Within hybrid DFT (HSE06), an iron substitutional on hafnium in m-HfO₂ (charge -1, spin 5/2, about C1 symmetry, nucleus: Fe with 6 O at 1.96 to 2.30 Å, part of the defect and with the most spin) (remark: transition-metal guests' couplings missed their lab check; the orbital term is left out, and may be large) is found to have a principal ⁵⁷Fe hyperfine value (smallest in size) of -21.1 MHz, a principal ⁵⁷Fe hyperfine value (middle in size) of -21.4 MHz, a principal ⁵⁷Fe hyperfine value (largest in size) of -21.5 MHz and a core-polarization part of the isotropic ⁵⁷Fe hyperfine coupling of -30.0 MHz.